DFT results

When InAl6P6Sb (space group R3m) is calculated with PET-OMAD-S (machine-learned potential) (remark: without LO-TO splitting), the top zone-centre optical mode is 456 cm⁻¹.
We ran DFT-HSE06 on Nb10Si7 (space group P-31m) (remark: without LO-TO splitting) and found that its top zone-centre optical mode is 448 cm⁻¹.
We ran DFT-PBEsol on Y2PdCu3Ga4 (space group P-4m2) (remark: without LO-TO splitting) and found that its top zone-centre optical mode is 258 cm⁻¹.
We ran DFT-PBEsol on CoInSn (space group F-43m) (remark: without LO-TO splitting) and found that its top zone-centre optical mode is 189 cm⁻¹.
We ran DFT-PBEsol on Pd5PbP (space group P4/mmm) (remark: without LO-TO splitting) and found that its top zone-centre optical mode is 328 cm⁻¹.
When Mn4CoPtNi4 (space group P4/m) is calculated with r2SCAN+rVV10 (remark: not the ground state; doubtful: it relaxed to a cell whose proportions differ from the given one's by over 8%; without LO-TO splitting), the top zone-centre optical mode is 303 cm⁻¹.
We ran MACE-MPA-0 (machine-learned potential) on PtCuPO2 (space group Cmc21) (remark: without LO-TO splitting) and found that its top zone-centre optical mode is 794 cm⁻¹.
We ran PET-MAD-S 1.6 (machine-learned potential) on Pb3HgS4 (space group P4/mmm) (remark: without LO-TO splitting) and found that its top zone-centre optical mode is 250 cm⁻¹.
We ran HISS on KIrS2 (space group P-3m1) (remark: without LO-TO splitting) and found that its top zone-centre optical mode is 358 cm⁻¹.
We ran optB88-vdW on HgTeSe2 (space group C2/m) (remark: without LO-TO splitting) and found that its top zone-centre optical mode is 196 cm⁻¹.
When BaCa3Te4 (space group Cmmm) is calculated with MACE-MPA-0 (machine-learned potential) (remark: without LO-TO splitting), the top zone-centre optical mode is 187 cm⁻¹.
We ran PET-OMat-S (machine-learned potential) on TaCuGa2 (space group P4/mmm) (remark: without LO-TO splitting) and found that its top zone-centre optical mode is 226 cm⁻¹.
We ran SevenNet-0 (machine-learned potential) on Al3In2N5 (space group Immm) (on the lattice of Sc3In2N5) (remark: without LO-TO splitting) and found that its top zone-centre optical mode is 577 cm⁻¹.
We ran MACE-MPA-0 (machine-learned potential) on Sc2Rh4ZnAl (space group P4/mmm) (remark: without LO-TO splitting) and found that its top zone-centre optical mode is 317 cm⁻¹.
We ran MACE-MPA-0 (machine-learned potential) on Pb3CaO4 (space group Cmmm) (remark: without LO-TO splitting) and found that its top zone-centre optical mode is 409 cm⁻¹.
We ran MACE-MPA-0 (machine-learned potential) on AgMnTiSe4 (space group Imma) (remark: without LO-TO splitting) and found that its top zone-centre optical mode is 231 cm⁻¹.